Computed values

[LAK on r²SCAN geometries] amorphous InGaZnO4 of low density (5.24 g/cm³), Zn atom (neighbours O at 1.94, 1.96, 1.99 and 2.12 Å; nearest metal Zn at 3.07 Å; 2.71 Å from the defect) at interstitial H (charge +1; as a hydroxyl; nearest metals In at 2.6 Å, Zn at 2.7 Å, Zn at 2.7 Å, Zn at 2.7 Å and Ga at 3.3 Å) (remark: such values missed their lab check; a learned potential made the glass): quadrupole coupling C_Q of ⁶⁷Zn = 13.3 MHz, field-gradient asymmetry η = 0.71